Computed values

1. VNbWRu3 (P4mm), -1.6% isotropic strain within the (001) plane: r²SCAN strain normal to the (001) plane 1.966 %
2. Hf3ZrP4O2 (Amm2): HSE06 density of states within about 0.2 eV of the Fermi level 0.101 states/eV per atom
3. HfAuAg (I4mm): MACE-MPA-0 (machine-learned potential) elastic constant C11 137.2 GPa, elastic constant C12 149.0 GPa, elastic constant C13 118.3 GPa, elastic constant C33 292.9 GPa, elastic constant C44 52.88 GPa
4. La8Sb3As2S3 (C2/m), -0.5% uniaxial strain along [001]: HSEsol+SOC density of states within about 0.4 eV of the Fermi level 0.304 states/eV per atom
5. BaAgSbO4 (P-42c): TASK (remark: doubtful) hole mass (harmonic mean over directions) 2.685 m_e
6. RhSnTe (P21/c): PET-OMat-S (machine-learned potential) bulk modulus 91 GPa
7. Rb2KNaCu2Sb2 (Pm): PET-OMat-S (machine-learned potential) shear modulus (Hill average) 4.83 GPa, Young's modulus (Hill average) 12.96 GPa, Poisson's ratio (Hill average) 0.343, longitudinal speed of sound in a polycrystal 2.321 km/s, transverse speed of sound in a polycrystal 1.135 km/s, elastic Debye temperature 117.8 K
8. CuSbS (Pmn2_1): LDA (remark: doubtful: it includes the strain energy of another functional's geometry) formation energy -0.14 eV per atom
9. Cs6AgAuS2 (P-6m2): r²SCAN volume 52.8 Å³ per atom
10. Sn3Ge2Si7 (Cm), ε_[001] = +2.4%, uniaxial: r²SCAN density of states within about 0.4 eV of the Fermi level 0.099 states/eV per atom, energy relative to the unstrained cell 4.052 meV/atom, uniaxial stress, positive in tension 2.253 GPa
11. WAl12 (Im-3): HSE03 density of states within about 0.4 eV of the Fermi level 0.278 states/eV per atom
12. Re5Ag3 (Cmm2): HSE06 formation energy 0.49 eV per atom
13. Pt4AgPdGe2 (Cm): LDA density of states within about 0.2 eV of the Fermi level 0.388 states/eV per atom
14. Ag2Tl (Cmcm): PBEsol elastic Debye temperature 159.9 K
15. GaAl4As4Sb (Imm2), +0.75% isotropic strain within the (001) plane: HSE06 calculated band gap 1.63 eV
16. aluminum selenide (Pna2_1), ε_[100] = -0.8%, uniaxial: r²SCAN calculated band gap 1.59 eV; vs experiment: unstrained Al2Se3 (defect wurtzite, P63mc): band gap 3.1 eV (300 K)